DFT results

Task: estimate the PET-MAD-S 1.6 (machine-learned potential) result for Pt2Sn intermetallic (I4/mmm).
Answer: mean atomic volume 19 Å³/atom